Calculated properties

SCAN predicts that L12 Au3Cu has an electronic density of states near the Fermi level (within about 0.2 eV) of 0.306 states/eV per atom and an avg. Fermi velocity v_F of 8.458 10⁵ m/s.

PET-MAD-S 1.6 (machine-learned potential) gives TiWC (space group P3m1, no. 156) a Hill shear modulus of 102.6 GPa, an E_VRH of 269.6 GPa, a C11 of 435.3 GPa, a C12 of 134.5 GPa, a C13 of 151.4 GPa and a C33 of 429.6 GPa.

Experimentally, Au (Fm-3m) has a shear modulus of 28 GPa (fcc, polycrystal), a Young's modulus of 78 GPa (isotropic), a C11 of 186 GPa (single crystal, 298 K, adiabatic), a C12 of 157 GPa (fcc) and a C44 of 42 GPa (fcc, 298 K). DFT (PBE) gives fcc gold an electronic density of states near the Fermi level (within about 0.4 eV) of 0.312 states/eV per atom, a Hill shear modulus of 18.75 GPa, an E_VRH of 53.87 GPa, a C11 of 155.9 GPa, a C12 of 133.7 GPa and a C44 of 26.69 GPa.

DFT (PBEsol) gives the NiPdSi2(100) surface (space group Pmn2_1, no. 31) (5.1 Å thick film) an electronic density of states near the Fermi level (within about 0.2 eV) of 0.387 states/eV per atom.

DFT (PBEsol) gives a Ga dopant on a Pt site in PtHgSn (space group F-43m, no. 216) (1 out of 8) an electronic density of states near the Fermi level (within about 0.4 eV) of 0.388 states/eV per atom.

DFT (PBEsol) predicts that Pb4HfZrSn2O12 (space group Amm2, no. 38) has an orientationally averaged effective hole mass (harmonic average) of 0.616 mₑ.

DFT-LDA gives the (11-20) surface of KPtS6I (space group P312) (9.2 Å film) a WF of 5.38 eV.

r2SCAN meta-GGA predicts that the (100) surface of MgHg2Te3 (space group I-4m2) (4.6 Å film) has an average nearest-neighbor distance ⟨d_NN⟩ of 2.753 angstrom, a height difference between the highest and lowest nuclei in the film of 3.045 angstrom and a smallest interatomic separation of 2.734 angstrom.

DFT (PBEsol) predicts that Cl substituting for O (next to 2 P) in ZrP2O7 (space group Pa-3) (1 in 28) (remark: doubtful: it includes the strain energy of another functional's geometry) has a substitution energy of 5.36 eV.

DFT (PBE) predicts that the (100) surface of TaNiSi2 (space group Pmn21) (8.2 Å film) has a γ_surf of 1.15 J/m².

PET-OMAD-S (machine-learned potential) gives the (100) surface of CrB-type YSi (space group Cmcm) (4.3 Å film) a γ_surf of 1.52 J/m².

DFT (PBEsol) predicts that a thin (001)-oriented layer of yttrium mononitride (~7 Å thick) has an electron affinity (EA) of 3.00 eV.

DFT (PBE) predicts that caesium lithium sulphate (space group P6_3, no. 173) has an a-axis length of 5.508 angstrom and a lattice constant c of 9.044 angstrom.

DFT (PBEsol) predicts that Al3GaO6 (space group R-3, no. 148) (remark: doubtful: it includes the strain energy of another functional's geometry) has a formation energy referenced to the R-3 phases of Al2O3 and Ga2O3 of 10.65 meV per atom.

PBE+D3 gives a neutral N-site vacancy (site 3 of 4) in Ga3AlN4 (space group Pm, no. 6) (supercell of 32 atoms) (remark: doubtful: the moment doesn't fit the electron count, so bands are partly filled on this k-mesh) a net spin magnetisation per cell of 0.704 μB and a highest spin magnetic moment among all atomic sites of 0.229 μB.

DFT-LDA gives an In dopant on a W site in TaWSe4 (space group P-6m2, no. 187) (1 out of 4) (remark: doubtful: it includes the strain energy of another functional's geometry) a substitution energy of 3.48 eV.